DFT results

1. BiClTe (P6$_3$mc), +2% biaxial strain in the (0001) plane: PBE+D3(BJ) energy relative to the unstrained cell 3.985 meV/atom, mean in-plane stress, positive in tension 0.979 GPa
2. Sn2GeSi (P-4m2), -0.5% biaxial strain in the (001) plane: PBE+D3 energy relative to the unstrained cell 0.382 meV/atom, mean in-plane stress, positive in tension -0.441 GPa
3. Bi$_2$Pb$_2$Se$_5$ (P$\bar{3}$m1), -2% biaxial strain in the (0001) plane: GFN1-xTB (tight binding) volume 25.6 Å³/atom
4. GeSi2O6 (C2), +1.6% uniaxial strain along [001], other dimensions held: DFT (LDA) (remark: doubtful) hole mass (harmonic mean over directions) 3.466 m_e
5. B$_2$CoMn (Pmn2$_1$), +1.6% uniaxial strain along [100]: DFT (PBE) longest distance from Mn to its first shell of neighbours 2.206 Å, mean transverse strain -0.519 %
6. BaSrTiSnO6 (I-4): DFT (PBEsol) lattice constant a 5.665 Å, lattice constant c 8.055 Å, density 6.263 g/cm³, mean distance to the nearest neighbour 2.123 Å
7. Sr5Ag4Al (P4/mmm): SevenNet-l3i5 (machine-learned potential) bulk modulus 24 GPa
8. ordered Mo$_{0.75}$W$_{0.25}$S$_2$ (Pmm2): DFT (LDA) (remark: doubtful: it includes the strain energy of another functional's geometry) energy of formation -1.09 eV/atom